At the r2SCAN+rVV10 level, Be3As2 (P42/nmc, No. 137) shows a net magnetic moment μ of 0.00 Bohr magnetons per atom. According to r2SCAN, PrLuO3 (Pnma, No. 62) (remark: 4f moments left out) has a net magnetic moment μ of 0.00 Bohr magnetons per atom. According to r2SCANh, SrInGeH (P3m1, No. 156) has a net magnetic moment μ of 0.00 Bohr magnetons per atom. According to PBE, Li4CuAlS4 (I-42m) has a net magnetic moment μ of 0.00 Bohr magnetons per atom. According to r2SCAN, Sc5Co2In4 (Pbam, No. 55) (remark: the magnetic order is undecided) has a net magnetic moment μ of 0.00 Bohr magnetons per atom. According to r2SCAN+rVV10, NaH2AsO4 (P21/c, No. 14) has a net magnetic moment μ of 0.00 Bohr magnetons per atom. At the r2SCAN+rVV10 level, AgBiOI2 (P4/nmm, No. 129) shows a net magnetic moment μ of 0.00 Bohr magnetons per atom. At the r2SCAN level, Eu2O2Br (P-3m1, No. 164) (remark: the magnetic order is undecided) shows a net magnetic moment μ of 2.60 Bohr magnetons per atom. At the r2SCAN+U level, CaFe2TeF4 (R-3m, No. 166) shows a net magnetic moment μ of 0.00 Bohr magnetons per atom. At the PBE level, ordered TiTa0.5Nb0.5 (Fm-3m, No. 225) shows a net magnetic moment μ of 0.00 Bohr magnetons per atom. At the PBE level, V2CH (R-3m) shows a net magnetic moment μ of 0.00 Bohr magnetons per atom. At the r2SCAN+rVV10 level, GaTeI (Pnma) shows a net magnetic moment μ of 0.00 Bohr magnetons per atom. According to PBE, Y2ScB4N (R-3m) has a net magnetic moment μ of 0.00 Bohr magnetons per atom. According to r2SCAN, NiIr3Si2 (P-3m1, No. 164) has a net magnetic moment μ of 0.09 Bohr magnetons per atom. According to r2SCAN, Fe3Ge (Pm-3m, No. 221) has a net magnetic moment μ of 1.95 Bohr magnetons per atom. Experimentally, it has a saturation moment per atom of 1.65 μB (cubic). According to r2SCAN, LiVN2 (R-3m) has a net magnetic moment μ of 0.00 Bohr magnetons per atom. At the r2SCAN+rVV10 level, Zn2AuGaTe4 (I-42m, No. 121) shows a net magnetic moment μ of 0.00 Bohr magnetons per atom. According to r2SCAN+U, NiFe2O4 (Pmma, No. 51) has a net magnetic moment μ of 0.00 Bohr magnetons per atom. Experiment gives NiFe2O4 (inverse spinel, Fd-3m) a saturation moment per atom of 0.329 μB (0 K). At the PBE level, KCdAs (P4/nmm, No. 129) shows a net magnetic moment μ of 0.00 Bohr magnetons per atom. At the r2SCANh level, Rb2NiMnCl6 (P4/mmm, No. 123) shows a net magnetic moment μ of 0.00 Bohr magnetons per atom. According to PBE, FeS3 (Im-3, No. 204) has a net magnetic moment μ of 0.00 Bohr magnetons per atom. According to r2SCAN, Mg5CdBi4 (P3m1) has a net magnetic moment μ of 0.00 Bohr magnetons per atom. According to r2SCAN+rVV10, Ag2ScAlSe4 (I-4, No. 82) has a net magnetic moment μ of 0.00 Bohr magnetons per atom. At the PBE level, Cs6NaBiTe (P-6, No. 174) shows a net magnetic moment μ of 0.00 Bohr magnetons per atom.